PbSn$_{2}$O$_{6}$ in #136, carriers: electrons, level: amset-hse06, length: 40, thickness: 5, oxide: 1.5, gates: 1, supply: 1, off: -10 by DEVSIM, from AMSET on HSE06's bands → on-state drain current per unit width of the n-channel device 969 μA/μm
indium tellurate (In$_{2}$TeO$_{6}$) in #136, carriers: electrons, level: amset-hse06, length: 40, thickness: 5, oxide: 1.5, gates: 1, supply: 1, off: -10 by DEVSIM, from AMSET on HSE06's bands → on-state drain current per unit width of the n-channel device 788 μA/μm